Computed values

With HISS, we obtain for triclinic Al2ZnSe3Te (No. 1) a computed largest gap near EF of 3.149 eV and a computed ε(lowest unoccupied) − ε(highest occupied) of 3.149 eV.
Calculations on a neutral native I interstitial in rhombohedral Ca2AsI (No. 166) (28 atoms/cell) with DD-r²SCANH (remark: doubtful) yield a computed largest gap near EF of 1.649 eV.
Calculations on orthorhombic ZnKRbGe (No. 38) with HSEsol yield a computed largest gap near EF of 0.723 eV and a computed ε(lowest unoccupied) − ε(highest occupied) of 0.723 eV.
Calculations on Ni3Se4O10Cl2 (C2/m) with LDA+SOC (remark: not the ground state; doubtful) yield a computed largest gap near EF of 1.334 eV.
Calculations on a Ta atom occupying a Sn lattice site in trigonal SnSrF6 (No. 149) (site fraction 1/6) with HSE06 yield a computed largest gap near EF of 6.881 eV, a computed ε(lowest unoccupied) − ε(highest occupied) of 1.166 eV, a total magnetization of the cell of 1 Bohr magnetons and a maximum local spin moment of 0.525 Bohr magnetons.
Calculations on rhombohedral MoY6O12 (No. 148) with LDA yield a computed largest gap near EF of 2.457 eV and a computed ε(lowest unoccupied) − ε(highest occupied) of 2.457 eV.
With DD-r²SCANH, we obtain for Hg substituting for Cd in Cd3Zn4Se7 (R3) (1 in 6) a computed largest gap near EF of 2.144 eV and a computed ε(lowest unoccupied) − ε(highest occupied) of 2.144 eV.
With r²SCAN0, we obtain for a neutral Cl monovacancy (site 1 of 2) in rhombohedral Pb2AgLiCl6 (No. 146) (40 atoms/cell) (remark: doubtful) a computed largest gap near EF of 2.128 eV.
Calculations on an Al atom occupying a Sn lattice site (next to 3 S and 3 Se) in trigonal ordered HfSnS2.5Se1.5 (No. 156) (site fraction 1/6) with rVV10 yield a computed largest gap near EF of 0.380 eV and a computed ε(lowest unoccupied) − ε(highest occupied) of 0.000 eV.
With HSE06, we obtain for Cd substituting for Mg in MgCu2SiS4 (Pmn21) (1 in 4) a computed largest gap near EF of 2.868 eV and a computed ε(lowest unoccupied) − ε(highest occupied) of 2.868 eV. When undoped MgCu2SiS4 (orthorhombic, Pmn21) is measured, the band gap is 3.2 eV.
With HSE06, we obtain for a S atom occupying an O lattice site in antiperovskite K3OBr (S doping level: 25%) a computed largest gap near EF of 2.225 eV and a computed ε(lowest unoccupied) − ε(highest occupied) of 2.225 eV.
Calculations on a neutral Zn monovacancy in monoclinic Zn2Si3O8 (No. 12) (26 atoms/cell) with HSE12s (remark: doubtful: the moment doesn't fit the electron count, so bands are partly filled on this k-mesh) yield a computed largest gap near EF of 3.680 eV, a computed ε(lowest unoccupied) − ε(highest occupied) of 0.000 eV, a total magnetization of the cell of 1 Bohr magnetons and a maximum local spin moment of 0.579 Bohr magnetons.